Calculated properties

Within optB88-vdW//rev-vdW-DF2, adsorbed CH3CH on Cu(111) (remark: the same calculation in rev-vdW-DF2 missed its lab check) is found to have a formation energy ΔEf with respect to gaseous CH4 and H2 of 2.48 eV.